Formula  System  Method  Remark  Result
clean Ru(0001)  Si atom (in SiH; bonded to H, and to 3 Ru of the surface) of the adsorbed product of the step SiH3(NiPr2) → SiH3* + NiPr2*, adsorbed at a surface density of 0.99 × 10¹⁴ per cm²  r²SCAN on r²SCAN+rVV10 geometries  the product may have lower forms  ground-state partial charge on Si from Bader analysis 1.63 e; atoms-in-molecules (AIM) charge on Si with the core vacancy present and its charge counted 0.51 e; increase in the adsorbate's Bader electron population with the core hole (an overestimate of the charge transfer) 1.82
SiO2 (amorphous, 4.1 surface F per nm²)  surface Si atom (bonded to 4 O, and to N of the adsorbate; 3.0 Å below the adsorbate-free surface's top heavy atom) beside intact adsorbed imidazole, adsorbed at a surface density of 0.69 × 10¹⁴ per cm²  r²SCAN on r²SCAN+rVV10 geometries  one small patch, and a learned potential made the glass; the surface is metastable, as it has a lower form  ground-state partial charge on Si from Bader analysis 3.23 e; atoms-in-molecules (AIM) charge on Si with the core vacancy present and its charge counted 3.40 e
clean (010)-oriented NiSi surface (Pnma convention, b shorter than a and c)  surface Si atom (bonded to 4 Ni, and to O of the adsorbate; 0.1 Å above the adsorbate-free surface's top heavy atom) beside adsorbed atomic O, adsorbed at a surface density of 0.89 × 10¹⁴ per cm²  r²SCAN on r²SCAN+rVV10 geometries  the thin slab distorts; the surface is metastable, as it has a lower form; a bond of the surface opens  ground-state partial charge on Si from Bader analysis 1.13 e; atoms-in-molecules (AIM) charge on Si with the core vacancy present and its charge counted 0.49 e
bare Si(100) slab with p(2×2) dimer buckling  Si atom (bonded to 4 I) of intact adsorbed SiI4, adsorbed at a surface density of 0.85 × 10¹⁴ per cm²  r²SCAN on r²SCAN+rVV10 geometries  at best metastable, as a reacted form is lower  ground-state partial charge on Si from Bader analysis 1.67 e